Computed values

[LAK on r²SCAN geometries] amorphous InGaZnO4 of low density (5.53 g/cm³), In atom (bonded to 5 O; to 6 O without the defect; 2.61 Å from the defect) at an O vacancy (charge 0; the missing O was bonded to 2 In, 1 Ga and 1 Zn; nearest metals Zn at 1.5 Å, Ga at 1.6 Å, In at 2.3 Å, In at 2.6 Å and Zn at 3.8 Å) (remark: such values missed their lab check, which had only other elements; a learned potential made the glass): nuclear quadrupole interaction constant C_Q(¹¹⁵In) = -199 MHz